Calculated properties

r2SCAN predicts that orthorhombic Sr2Pd5As4 in Fmmm, orthorhombic has an interband part of Im ε(ω) at a photon energy of 3 eV of 7.8 and an interband part of Im ε(ω) at a photon energy of 5 eV of 6.9.

r²SCAN+rVV10 predicts that rhombohedral Ba8PdPt3 in R-3m, rhombohedral has a reflectance trough wavelength of 420 nm and a dip reflectivity R_dip of 17 %.

r²SCAN+rVV10 predicts that tetragonal ordered Cs0.5K0.5MgBi in P4mm, tetragonal has a n(Bi 6p) per atom summed over filled states of 4.8 and an occupied Bi 6p band center relative to the valence band maximum of -1.51 eV.

r2SCAN gives monoclinic Sr3Cu4Al2 in C2/m, monoclinic a modulus of rigidity (G) of 23.3 GPa, a Young's modulus of elasticity of 59.2 GPa, a Poisson's ratio of 0.27, a mass per unit volume of 4.62 g/cm³, a B of 40.2 GPa and a Ranganathan–Ostoja-Starzewski anisotropy index of 1.4.

r²SCAN+rVV10 predicts that BiSb2 in C2/m has a total solar absorptance of an opaque surface of 48 %, a VLT (10 nm film) of 14 %, a hyperbolic window width of 0.00 eV and a mean imaginary dielectric constant ε₂ due to interband transitions at wavelengths of 800 to 2500 nm of 9.7.

r2SCAN predicts that GaIrS in Pmn21 has an electron mass parallel to the b-axis of 0.47 m_0, an electron mass parallel to the a-axis of 0.54 m_0 and a me*[001] of 2.9 m_0.

r2SCAN gives orthorhombic Sc6Co5Rh in Cmmm, orthorhombic a Sc 3d PDOS at EF (states/eV/Sc atom) of 0.21, a Co 3d PDOS at EF (states/eV/Co atom) of 0.12 and a Rh 4d PDOS at EF (states/eV/Rh atom) of 0.12.

r2SCAN predicts that ZrTiMoPt in F-43m has a nearest-neighbour bond length d(Ti–Mo) of 2.80 Å, a nearest-neighbour bond length d(Zr–Mo) of 2.80 Å and a nearest-neighbour bond length d(Zr–Pt) of 2.80 Å.

r²SCAN+rVV10 predicts that orthorhombic C6H7NO3S in Pca2_1, orthorhombic has a n(C 2p) per atom summed over filled states of 2.9, an occupied C 2p band center relative to the valence band maximum of -4.01 eV, a n(H 1s) per atom summed over filled states of 0.6, an occupied H 1s band center relative to the valence band maximum of -5.83 eV, a n(O 2p) per atom summed over filled states of 4.9 and an occupied O 2p band center relative to the valence band maximum of -2.48 eV.

r²SCAN+U gives MgCoMnO4 in P2/m a Bader volume averaged over Mg sites of 4.6 Å^3, a Bader volume averaged over Co sites of 9.3 Å^3, a Bader volume averaged over Mn sites of 6.6 Å^3 and a Bader volume averaged over O sites of 13.2 Å^3.

r2SCAN predicts that trigonal AgBiCr2O8 in P-3m1, trigonal has a nearest-neighbour bond length d(Cr–O) of 1.58 Å, a nearest-neighbour bond length d(Bi–O) of 2.32 Å and a nearest-neighbour bond length d(Ag–O) of 2.50 Å.

r2SCAN gives TaCuAu4 in P4/mmm an absorption cross section per particle volume (C_abs/V) for a small sphere immersed in water, 400 to 700 nm of 21 μm²/μm³ and an absorption cross section per particle volume (C_abs/V) for a small sphere immersed in water, 700 to 1350 nm of 3.4 μm²/μm³.

r²SCAN+U predicts that CsMo(SO4)2 in P-3 has an elastic modulus c15 of -2.7 GPa.

r2SCAN gives Yb2MgS4 thiospinel a Bader volume averaged over Yb sites of 14.3 Å^3, a Bader volume averaged over Mg sites of 6.7 Å^3 and a Bader volume averaged over S sites of 32.9 Å^3.

HSE06 gives rhombohedral dialuminum tritelluride in R3, rhombohedral a computed band gap Eg of 1.41 eV. Measurements on Al2Te3 (phase not stated) find a band gap of 2.5 eV.

r²SCAN+U gives SrV3(BO3)4 in P1 an electron mass 3° off the [1−10] direction of 17 m_0, an electron mass 12° off the [11−1] direction of 20 m_0 and a [111]-direction electron mass of 41 m_0.